Simulation summary

Formula	Space group	Case	Method	Remark	Result	measured
In2AlP2As	P3m1	-3% biaxial strain in the (0001) plane	HSE06	-	calculated E_gap 1.86 eV	-
DyV2O6	P-31m	-	r²SCAN	-	average DOS within approximately ±0.2 eV of the Fermi level 0.680 states/eV per atom; spin polarization around the Fermi energy -100 %; highest spin moment of any atom 4.772 μ_B	-
Y3Ga	Pm-3m	-	HSE06	doubtful: it includes the strain energy of another functional's geometry	E_form -0.23 eV per atom	-
CdMgZnSSe2	Cc	-	r²SCAN	-	smallest first-neighbour distance of zinc 2.338 Å; first-shell Zn bond distance (max.) 2.472 Å	-
LaScIn2N4	Cmmm	-	r2SCAN+D3(BJ)-ATM+SOC	-	E_form -0.84 eV per atom	-
InBiCl6	P312	-	rVV10	-	V/N 29.2 Å3/atom	-
YRhIn2	Cmcm	-0.8% biaxial strain in the (100) plane	r²SCAN	without LO-TO splitting	ω_max(Γ) 180 cm-1	-
nickel digermanide	Pnnm	-	r2SCAN+rVV10	-	E_form -0.09 eV per atom	-
HfTi4VN6	P3m1	-	GGA-PBEsol	without LO-TO splitting	ω_max(Γ) 600 cm-1	-
AgMnInS3	P1	+2% biaxial strain in the (001) plane	Hartree-Fock	-	magnetic moment 0.00 μB/atom	-
MnP-type WP	Pnma	-1% biaxial strain in the (010) plane	r²SCAN	-	average DOS within approximately ±0.2 eV of the Fermi level 0.361 states/eV per atom; E_strain 4.672 meV/atom; average in-plane stress (tensile positive) -5.147 GPa	-
Sn3GeSi	R3m	+5.4% shear strain between [1-100] and [0001]	MACE-MPA-0 (machine-learned potential)	without LO-TO splitting	ω_max(Γ) 300 cm-1	-
Ag2SnSTe2	Cmc2_1	-	SCAN+rVV10	doubtful: the gap is so narrow that the bands may be crossed or inverted	calculated E_gap 0.06 eV	-
Mg4Cu3In	P4/mmm	-	r²SCAN	-	V/N 16.9 Å3/atom	-
CaAgZnAl2	Imm2	on the lattice of SrAgZnAl2	BEEF-vdW	-	average DOS within approximately ±0.2 eV of the Fermi level 0.481 states/eV per atom	-
CrGa2S4	P-3m1	+0.75% biaxial strain in the (0001) plane	r2SCAN+rVV10	-	unit-cell parameter a 3.694 Å; c lattice constant 12.10 Å; mass density 3.714 g/cm3; average distance from each atom to its closest neighbor 2.301 Å; smallest first-neighbour distance of chromium 2.485 Å; first-shell Cr bond distance (max.) 2.485 Å	unstrained CrGa2S4 (spinel, Fd-3m): density = 4.31 g/cm³ (X-ray density)